Calculated properties

r²SCAN + Landauer transport predicts that O at the asymmetric 52.2° grain boundary (3 -4 0)/(2 -11 10) (Σ75) in CsCl-type RuAl (lowest arrangement found, 1.5 solute atoms per nm²) (remark: this method missed its lab check on pure metals' clean boundaries) has a segregation-induced change in GB specific resistance of 0.17 fΩ m², an areal resistance of 1.51 fΩ m², a R̄ (incident from (3 -4 0) grain) of 67.2 %, a R̄ (incident from (2 -11 10) grain) of 67.3 % and a Landauer conductance per unit area of 0.4452 ×10¹⁵ S/m².
r²SCAN + Landauer transport predicts that S substituting for Ni at the Σ3 (112)[1-10] symmetric tilt grain boundary in CsCl-type NiAl (4.98 solute atoms per nm²) (remark: this method missed its lab check on pure metals' clean boundaries; may not be converged) has a segregation-induced change in GB specific resistance of 1.51 fΩ m², an areal resistance of 1.80 fΩ m², an electron reflection coefficient R (mean) of 65.3 % and a Landauer conductance per unit area of 0.3625 ×10¹⁵ S/m².
LAK + Landauer transport predicts that Zn at the Σ3 (111)[1-10] symmetric tilt grain boundary in bcc Mo (substituting for Mo, 5.82 solute atoms per nm²) (remark: the same calculation in r2SCAN missed its lab check on pure metals' clean boundaries; the solute changed the boundary's structure; the functionals differ widely on the added resistance; may not be converged; the boundary changed form in its last relaxation) has a segregation-induced change in GB specific resistance of 0.158 fΩ m², an areal resistance of 0.965 fΩ m², an electron reflection coefficient R (mean) of 52.9 % and a Landauer conductance per unit area of 0.5479 ×10¹⁵ S/m².
r²SCAN + Landauer transport predicts that titanium substituted for silicon at the (110) twin boundary in MnP-structured NiSi (1.47 solute atoms per nm²) (remark: this method missed its lab check on pure metals' clean boundaries; may not be converged) has a segregation-induced change in GB specific resistance of 0.3 fΩ m², an areal resistance of 1.47 fΩ m², an electron reflection coefficient R (mean) of 47.1 % and a Landauer conductance per unit area of 0.3201 ×10¹⁵ S/m².
LAK + Landauer transport gives interstitial O at the asymmetric 35.4° grain boundary (1 -4 1)/(-11 -4 5) (Σ27) in fcc Rh (site ranked 3 of 146 from the most stable by a learned potential, 1.09 solute atoms per nm²) (remark: the same calculation in r2SCAN missed its lab check on pure metals' clean boundaries) a segregation-induced change in GB specific resistance of 0.023 fΩ m², an areal resistance of 0.455 fΩ m², a R̄ (incident from (1 -4 1) grain) of 52.2 %, a R̄ (incident from (-11 -4 5) grain) of 51.8 % and a Landauer conductance per unit area of 1.142 ×10¹⁵ S/m².
LAK + Landauer transport predicts that substitutional S (on Si) at the (011) twin interface in Strukturbericht C54 TiSi2 (3.53 solute atoms per nm², with a the shortest axis and c the longest) (remark: the same calculation in r2SCAN missed its lab check on pure metals' clean boundaries; the solute hardly binds there; the solute's site lies off the boundary plane; may not be converged) has a segregation-induced change in GB specific resistance of 0.582 fΩ m², an areal resistance of 1.40 fΩ m², an electron reflection coefficient R (mean) of 46.2 % and a Landauer conductance per unit area of 0.3310 ×10¹⁵ S/m².
PBEsol + Landauer transport predicts that Sc segregated to the Σ11 (113)[1-10] symmetric tilt GB in face-centred cubic Ir (substituting for Ir, 2.72 solute atoms per nm²) (remark: the same calculation in r2SCAN missed its lab check on pure metals' clean boundaries; may not be converged) has a segregation-induced change in GB specific resistance of 0.252 fΩ m², an areal resistance of 0.530 fΩ m², an electron reflection coefficient R (mean) of 52.1 % and a Landauer conductance per unit area of 0.9823 ×10¹⁵ S/m².
LAK + Landauer transport gives Sn at the (11-21)[1-100] symmetric tilt grain boundary in hcp Ru (substituting for Ru, 4.77 solute atoms per nm²) (remark: the same calculation in r2SCAN missed its lab check on pure metals' clean boundaries; the solute changed the boundary's structure; may not be converged) a segregation-induced change in GB specific resistance of 0.314 fΩ m², an areal resistance of 0.712 fΩ m², an electron reflection coefficient R (mean) of 52.8 % and a Landauer conductance per unit area of 0.7419 ×10¹⁵ S/m².
PBEsol + Landauer transport predicts that fcc Cu bicrystal with an asymmetric 52.2° Σ75 boundary (3 -4 0)∥(2 -11 10) and interstitial S at the boundary (site ranked 3 of 62 from the most stable by a learned potential, 1.04 solute atoms per nm²) (remark: the same calculation in r2SCAN missed its lab check on pure metals' clean boundaries) has a segregation-induced change in GB specific resistance of 0.097 fΩ m², an areal resistance of 0.292 fΩ m², an electron reflection coefficient R (mean) of 25.4 % and a Landauer conductance per unit area of 0.8716 ×10¹⁵ S/m².
PBEsol + Landauer transport predicts that substitutional P on Al sites at the Σ5 (210)[001] STGB in L1₂ Al3Sc (2.68 solute atoms per nm²) (remark: the same calculation in r2SCAN missed its lab check on pure metals' clean boundaries; may not be converged) has a segregation-induced change in GB specific resistance of 0.47 fΩ m², an areal resistance of 1.95 fΩ m², an electron reflection coefficient R (mean) of 53.0 % and a Landauer conductance per unit area of 0.2717 ×10¹⁵ S/m².
LAK + Landauer transport gives Si substituting for Cu at the (211) twin boundary in θ-CuAl2 (2.71 solute atoms per nm²) (remark: the same calculation in r2SCAN missed its lab check on pure metals' clean boundaries; may include another fault beside the boundary; may not be converged) a segregation-induced change in GB specific resistance of 0.099 fΩ m², an areal resistance of 1.05 fΩ m², an electron reflection coefficient R (mean) of 49.4 % and a Landauer conductance per unit area of 0.4718 ×10¹⁵ S/m².
PBEsol + Landauer transport predicts that interstitial F at the Σ11 (113)[1-10] symmetric tilt grain boundary in fluorite CoSi2 (1.07 solute atoms per nm²) (remark: the same calculation in r2SCAN missed its lab check on pure metals' clean boundaries; may not be converged) has a segregation-induced change in GB specific resistance of -0.16 fΩ m², an areal resistance of 1.71 fΩ m², an electron reflection coefficient R (mean) of 58.1 % and a Landauer conductance per unit area of 0.3392 ×10¹⁵ S/m².